First-principles data

Compound & Space group & Case & experiment & Theory & Result \\
\hline
Ir3Si5Y2 & Ibam, #72 & - & - & GGA-PBEsol & crystal density 9.13 g/cc; density of states at the Fermi level 0.37 per eV per atom \\
HeSiO2 & I-42d & - & - & PBE0 & calculated Eg 9.58 eV \\
F6PbPt & R-3m, #166 & - & - & r2SCAN+rVV10 & magnetic moment per atom 0.00 μB/atom \\
Zr5Sn3H & P63/mcm & - & - & r²SCAN & V/N 20.1 Å³ per atom \\
LiMg4Ni3O8 & P4/mmm, #123 & - & - & r²SCAN & max. atomic moment 1.56 μ_B; μ_0M_s 0.00 T; absolute value of the spin polarization at EF 0.0 %; min(E_non-FM) − EFM -73 meV per magnetic atom \\
Cr5RbSe6Te2 & C2/m, #12 & - & - & r2SCAN fit to orders, Monte Carlo & Curie temperature from exchange parameters fitted to energies of magnetic configurations 196 K \\
LaPd2Cu & Cmcm & - & - & GGA-PBE & crystal density 8.93 g/cc; energy above the lowest-energy combination of other phases 57 meV per atom; cohesive energy of the solid 4.37 eV/atom; density of states at the Fermi level 0.51 per eV per atom \\
CoGe2O6Rb & C2/c, #15 & - & - & HSE & calculated smallest valence-to-conduction band separation at the same k-point 3.24 eV \\
BeN4P2 & P21/m, #11 & - & - & GGA-PBE & modulus of rigidity 121 GPa; elastic modulus 300 GPa \\
CoMn2O6Ta & P1, #1 & - & - & r²SCAN & V/N 10.9 Å³ per atom \\
MgBe4CN2 & R-3m & - & - & diffusion Monte Carlo on cohesion (with LDA's fixed nodes, against r2SCAN) & cohesive energy correction ΔE_coh from diffusion quantum Monte Carlo -0.22 eV/atom \\
ilmenite-type MnNiO3 & - & - & - & r2SCAN+U & modulus of rigidity 109 GPa; elastic modulus 277 GPa \\
B4H4S6 & P-1, #2 & - & - & r2SCAN+D4 & V/N 17.2 Å³ per atom \\
AgFeO2 & Pna21, #33 & - & AgFeO2 (delafossite, R-3m): density = 6.39 g/cm³ (single crystal, Berman balance in toluene) & r2SCAN+U & crystal density 5.84 g/cc; energy above the lowest-energy combination of other phases 82 meV per atom \\
In2WO6 & P42/mnm & - & - & HSE & calculated smallest valence-to-conduction band separation at the same k-point 3.07 eV \\
Al2Ge4Mn6Sc & P6/mmm, #191 & - & - & r²SCAN & ΔHf -0.23 eV/atom \\
NdNiO2 & P4/mmm, #123 & - & - & r2SCAN+U & crystal density 7.70 g/cc; energy above the lowest-energy combination of other phases 257 meV per atom; density of states at the Fermi level 0.13 per eV per atom \\
F6LuNaPb & P3, #143 & - & - & PBE0 & magnetic moment per atom 0.00 μB/atom \\
BSZr2 MAX phase & - & treated as non-magnetic & - & r²SCAN & crystal density 5.65 g/cc; cohesive energy of the solid 6.51 eV/atom; density of states at the Fermi level 0.40 per eV per atom \\
Rb3Na2Ni2F12 & R3m & - & - & r2SCAN+U & crystal density 3.76 g/cc \\
LiLu2Sb3 & P63/mmc, #194 & - & - & r2SCAN+rVV10 & magnetic moment per atom 0.00 μB/atom \\
Co2Mn2OS3 & C2, #5 & - & - & r²SCAN & magnetic moment per atom 0.50 μB/atom \\
Sr2Cu6P5 & I4/mmm & - & - & r²SCAN & ΔHf -0.53 eV/atom \\
TaVO4 & I41md & - & - & GGA-PBE & V/N 11.2 Å³ per atom \\